DFT results

[PBE] Mg4Se3S (Pm-3m): volume = 20.1 Å³/atom